Calculated properties

## CoLa$_{5}$Sn in P4/mmm, neutral Sn vacancy, 28-atom simulation cell
PBEsol+DMFT results
largest lasting moment of a d shell in the paramagnet: 0.204 μB
largest instantaneous moment of a d shell: 1.485 μB

## Ag$_{2}$Au$_{8}$Cr(010) surface in P-1, 9.8 Å thin film
HSE06 hybrid DFT results
remark: not the ground state
calculated band gap: 0.00 eV